MnPtZn2 (Fm-3m)
functional: r²SCAN
states at the Fermi level: 0.30 per eV per atom

Na2MgSiSe4 (I-4, #82)
functional: r2SCAN+rVV10
volume: 26 Å³/atom

CsEr2Ag3Te5 (Cmcm, #63)
functional: r2SCAN+rVV10
bulk over shear modulus: 2.00
longitudinal sound speed: 3.05 km/s
transverse sound speed: 1.67 km/s
mean sound speed: 1.87 km/s
Debye temperature: 178 K
minimum lattice thermal conductivity: 0.36 W/(m K)

Rb2LiNp2S6 (C2/m, #12)
functional: r2SCAN+rVV10
electron density of states mass: 5.7 m_e
effective density of conduction states at 300 K: 3.4e+20 per cm³
distance to the next conduction band of its spin: 0.11 eV
hole mass: 3.5 m_e
hole density of states mass: 5.0 m_e
effective density of valence states at 300 K: 2.8e+20 per cm³

Na2Y2HfS6 (C2/m, #12)
functional: r2SCAN shifted to the HSE06 gap
onset of direct absorption at 1 per μm: 3.59 eV
calculated onset above band gap: 0.65 eV
onset of direct absorption at 10 per μm: 3.83 eV
direct absorption at 589 nm: 0.00 per μm
efficiency of an ideal solar cell 0.5 μm thick by direct absorption: 0.8 %

Ti3Ni5 (P4/mmm, #123)
functional: r²SCAN
mean Bader basin volume (Ti): 9.5 Å³
mean Bader basin volume (Ni): 14.3 Å³

Ti4W2Ge3C3 (C2/c)
functional: r²SCAN
resistivity times mean free path along worst axis: 34.4 ×10⁻¹⁶ Ω m²

Hf3TaAl2C2 (P3m1, #156)
functional: r²SCAN
reflectance (450 nm): 44 %
reflectance (550 nm): 43 %
reflectance (633 nm): 46 %
reflectance (650 nm): 47 %

MgNi9In2 (R-3m)
functional: r²SCAN
states at the Fermi level per eV per atom of its element (Ni 3d): 0.80
states at the Fermi level per eV per atom of its element (In 5s): 0.16
states at the Fermi level per eV per atom of its element (In 5p): 0.17

NaCuHfSeS2 (Cmcm)
functional: r²SCAN
energy above hull: 16 meV/atom
cohesive energy: 4.63 eV/atom
density: 5.54 g/cm³
formation energy with spin-orbit coupling: -1.329 eV/atom

LaMgIr (P-62m, #189)
functional: r²SCAN
unscreened plasma energy of free electrons: 2.50 eV
least unscreened plasma energy over polarisations: 2.36 eV
lowest plasmon: 12.31 eV
sunlight absorbed by an opaque piece: 41 %
daylight through a 10 nm film: 23 %
width of hyperbolic range: 0.00 eV

NbNi12Sb3 (P4/mmm, #123)
functional: r²SCAN
magnetic moment: 0.0 μB/atom

VRuPt2 (Pmmn)
functional: r²SCAN
formation energy: -0.4 eV/atom

H2BOF3 (P21/c, #14)
functional: r2SCAN+rVV10
calculated band gap: 8.8 eV

MgCoMn3O8 (R-3m, #166)
functional: r2SCAN+U
Curie Weiss temperature: 76 K

Na2PtH4 (I4/mmm, #139)
functional: r²SCAN
bulk over shear modulus: 1.82
longitudinal sound speed: 3.15 km/s
transverse sound speed: 1.77 km/s
mean sound speed: 1.97 km/s
Debye temperature: 251 K
minimum lattice thermal conductivity: 0.68 W/(m K)

Sc4CoTe (P21/m, #11)
functional: r²SCAN
field gradient Vzz (Co): -7.28 ×10²¹ V/m²
field gradient's asymmetry (Co): 0.55
quadrupole coupling size (Co): 74.0 MHz
highest NQR line (Co): 15.4 MHz
field gradient Vzz (Te): -1.83 ×10²¹ V/m²
field gradient's asymmetry (Te): 0.69

ZnRhF5 (C2/c)
functional: r2SCAN + SOC
valence spin splitting: 0.00 meV
valence spin splitting coefficient α: 0.00 eV Å
conduction spin splitting: 0.00 meV
conduction spin splitting coefficient α: 0.00 eV Å

Sc4IrGe8 (Pmm2, #25)
functional: r²SCAN
electrons per atom (filled shells, Ge 4p): 2.8
band centre from the Fermi level (filled shells, Ge 4p): -3.39 eV

C8H4N2 (P21/c)
functional: r2SCAN+rVV10
elastic constant (C44): 3.3 GPa
elastic constant (C55): 4.7 GPa
elastic constant (C66): 9.3 GPa
elastic constant (C15): 0.3 GPa
elastic constant (C25): -0.2 GPa
elastic constant (C35): -2.2 GPa

Sn2GeTe3 (P-3m1)
functional: r2SCAN+rVV10
calculated band gap: 0.1 eV

Ti6AuSb (Pm-3, #200)
functional: r²SCAN
bulk modulus: 129 GPa

La15Mg4In (P4/mmm, #123)
functional: r²SCAN
mean Bader basin volume (La): 34.0 Å³
mean Bader basin volume (Mg): 30.2 Å³
mean Bader basin volume (In): 40.7 Å³

Mg6IrAu5 (Cmmm, #65)
functional: r²SCAN
formation energy: -0.6 eV/atom